wurtz-stannite Cu2FeSiS4, (010) facet, Cu2S2-terminated, with SiS beneath | r2SCAN | local magnetic moment of the topmost Fe atoms 3.24 μ_B
ScPd1.5Ni0.5Sn (Fm-3m, #225), random mixed crystal | r2SCAN | energy of mixing 14.4 meV atom⁻¹ | Ω (regular solution model) 0.154 eV per shared site | crystal density 8.67 g cm⁻³ | relative excess volume V^E/V_Vegard 0.4 %
PtS2 (P21/c, #14) | r²SCAN+rVV10 | E_exfol 25.7 meV/Å² | E_exf per atom 128 meV atom⁻¹ | ionization potential (IP) of the isolated layer 5.89 eV
defect chalcopyrite HgAl2Te4, (110) facet, terminated by half a layer of Te, with Al beneath and, on the other side, terminated by half a layer of Te, with Te and HgAl beneath | r²SCAN+rVV10 | surface energy averaged over both terminations 0.64 J/m^2 | mean tensile surface stress τ (in-plane average) 0.4 N/m
La3Zn3Ge2SbO14 (P321), (01-11) surface, ending in O over Zn, from the bulk band edges | HSE06 | ionization potential 7.89 eV
Mg8AgZn2 (C2/m), (100) surface, ending in Mg over Ag | r2SCAN | E_vac − E_F 3.67 eV
ScAl7N8 (Cm, #8), Cr-for-Sc substitution (CrSc), defect formation energy minimized over growth conditions | r²SCAN with HSE06 band edges | defect formation energy E^f for a mid-gap Fermi level -0.07 eV
Cu2MnSiSe4 (Pmn21, #31), (110) facet, MnSe-terminated, with CuSe beneath | r2SCAN | perpendicular relaxation of the outermost selenium atoms away from the slab's central plane 0.07 Å | perpendicular relaxation of the outermost manganese atoms away from the slab's central plane -1.15 Å
C32H28CaO14PbS4 (C2/m, #12), (010) facet, terminated by 2 H, with C2S beneath, from the bulk band edges | r²SCAN+rVV10 | EA 2.64 eV
wolframite-type MgMoO4 (P2/c), self-trapped hole | r2SCAN | polaron binding energy 0.63 eV | E_t − E_v 1.81 eV | energy cost of the lattice distortion 1.18 eV | barrier height for site-to-site hopping 0.19 eV
CdZn4S5 (P3m1, #156), interstitial Zn (Zn(i)) | r²SCAN with HSE06 band edges (remark: further charges may be stable) | number of unpaired electrons in the +2 charge state 0.00 | number of unpaired electrons in the +1 charge state 1 | number of unpaired electrons in the 0 charge state 0.00
Mg2SnSiAs4 (I-4), C on As's site | r²SCAN+rVV10 with HSE06 band edges (remark: further charges may be stable) | transition level ε(0/−) measured from the VBM 0.18 eV | transition level ε(0/−) measured down from the CBM 1.71 eV